Calculated properties

a bilayer of WSiGeN4 (N-Si-N-W-N-Ge-N from the bottom) on MoSi2N4 with its upper layer shifted 5/12 of the cell's long diagonal from AbBcBbA AbBcBbA stacking, sites lettered from the bottom, anions in capitals, strained to a common lattice, AbBcBbA BcCaCcB is at 1/3 by r2SCAN+rVV10 (remark: not checked against measurements) -> ΔE relative to AbBcBbA BcCaCcB stacking 7.39 meV per unit cell, d_int (distance between the layers' facing atomic planes) 3.040 Å, Δφ (electrostatic potential in vacuum, above minus below) -461.0 mV